DFT results

formula  system  functional  remark  result
CsCl-type ruthenium monosilicide  +1.12% shear deformation between [110] and [001]  HSE06  without LO-TO splitting  highest Γ-point phonon frequency 243 cm-1
pyrite-type zinc peroxide  -  PBEsol+D3  -  cell volume per atom 10 A^3/atom